First-principles data

formula	symmetry	case	method	remark	Huang Rhys factor (charge 0, from the geometry of charge -1)	effective phonon energy (charge 0, along the 0/-1 configuration coordinate) [meV]	Huang Rhys factor (charge -1, from the geometry of charge 0)	effective phonon energy (charge -1, along the 0/-1 configuration coordinate) [meV]
alpha-quartz silica	P3221	(Va_{O}–Va_{Si}) defect complex, net spin 0 μB at charge 0 and 1 μB at charge -1, in a metastable form at charge -1	DD-r²SCAN	a lower electronic state was found; one vibration describes it poorly; such values missed their lab check	100	41	330	14